Simulation summary

1. O2 on Si-H- and NH-terminated β-Si3N4(0001) (6.0 and 6.0 per nm², respectively), coverage 0.67 per nm², reacted: O2H (with H from the surface, on Si): r2SCAN+rVV10 (remark: not checked against measurements; other products may be lower) reactive adsorption energy from the gas (negative if exothermic) -2.46 eV
2. Si2H6 adsorbed on silicon (100)-(2×1) with one NH2 and one H on every dimer, the NH2 groups lined up on the same side of the row, coverage 0.85 per nm², reacted: split into SiNH5 (with NH2 from the surface, unbound) and SiH3 (on Si), 1 Si-Si bond opened: r2SCAN+rVV10 (remark: not checked against measurements; other products may be lower) reactive adsorption energy from the gas (negative if exothermic) -0.62 eV
3. WF6 adsorbed on bare monoclinic ZrO2(001), coverage 0.93 per nm², reacted: split into WOF4 (with O from the surface, on O and Zr) and 2 × F (on Zr), 2 W-F bonds opened: rev-vdW-DF2//r2SCAN+rVV10 (remark: not checked against measurements; the surface is metastable, as it has a lower form; other products may be lower) reactive adsorption energy from the gas (negative if exothermic) -4.70 eV
4. SiH(NMe2)3 adsorbed on fluorinated rutile TiO2(110), with 5.2 terminal F and 5.2 bridging F per nm², coverage 0.87 per nm², reacted: SiC6H19N3F (with F from the surface, unbound), 1 Si-H bond opened and 1 N-H bond formed: RPBE-D3//r2SCAN+rVV10 (remark: not checked against measurements; electrons probably enter the slab's conduction band, so it's sensitive to the cell and method; depends on the slab's thickness; the surface is metastable, as it has a lower form; other products may be lower) reactive adsorption energy from the gas (negative if exothermic) -3.28 eV